r2SCAN predicts that Nb2WSe2S4 in Cm (remark: doubtful: it includes the strain energy of another functional's geometry) has a mixing energy relative to Nb2WSe6 and Nb2WS6 in the C2/m structure of 4.121 meV per atom.